Simulation summary

When Ca3At2I4 [P-1] is calculated with r2SCAN-L (remark: doubtful: it includes the strain energy of another functional's geometry), the E_f is -1.89 eV per atom.

We ran optB88-vdW on GeIn2S2Te2 [R3m] and found that its electronic density of states near the Fermi level (within about 0.2 eV) is 0.314 states/eV per atom.